First-principles data

Q: What does HSE06 give for a neutral missing boron atom (site 7 of 7) in B7P4AsSb2 in Cm (supercell of 42 atoms)?
A: The calculated widest gap in the density of states around E_F is 0.474 eV and the calculated occupied-unoccupied gap is 0.000 eV.

Q: What does QSGW give for a tellurium atom occupying a sulfur lattice site in wurtzite zinc sulfide (dopant: Te, 25%)?
A: The calculated widest gap in the density of states around E_F is 1.919 eV and the calculated occupied-unoccupied gap is 1.919 eV.
Experiment gives undoped ZnS (2H, P63mc) a band gap of 3.91 eV (2 K, gap at Gamma).

Task: estimate the r2SCAN+D3(BJ) result for a neutral missing silver atom in SrAg2S2 in I41/amd (supercell of 30 atoms).
Answer: calculated widest gap in the density of states around E_F 1.897 eV and calculated occupied-unoccupied gap 0.000 eV

Q: What does LDA give for a phosphorus atom occupying a selenium lattice site (site 2 of 3) in Mg2Pb5S4Se3 in Cm (1/9 substitution)?
A: The calculated widest gap in the density of states around E_F is 0.376 eV and the calculated occupied-unoccupied gap is 0.000 eV.

Q: What does HSE06 give for a neutral missing indium atom (site 4 of 7) in In7AlP7As in Pm (supercell of 32 atoms)?
A: The calculated widest gap in the density of states around E_F is 0.260 eV and the calculated occupied-unoccupied gap is 0.000 eV.

Q: What does SCAN0 give for a neutral Se vacancy (next to 1 Cd and 3 Hg) in BeCdHg6Se8 in P-42m (32-atom cell)?
A: The calculated widest gap in the density of states around E_F is 1.979 eV and the calculated occupied-unoccupied gap is 1.979 eV.

Q: What does HSE06 give for elpasolite Rb2NaCuF6?
A: The calculated widest gap in the density of states around E_F is 5.018 eV, the calculated occupied-unoccupied gap is 3.897 eV and the maximum spin magnetic moment on a single atom is 1.212 μB.

Q: What does HSE06 give for In substituting for Tl in TlSnBr3 in R3c (1 in 6)?
A: The calculated widest gap in the density of states around E_F is 1.961 eV and the calculated occupied-unoccupied gap is 1.961 eV.